Crystal	System	Method	Remark	Piezoelectric constant d31 [pm/V]	Piezoelectric constant d15 [pm/V]
wurtzite Zn0.67Mg0.33O with In on 4.17% of the cation sites and compensating vacancies on 2.08% of the cation sites	stress-free, one quasi-random Zn29Mg16In2O48 cell, single domain	r2SCAN+rVV10	this method missed its lab check	-9.5	-10.3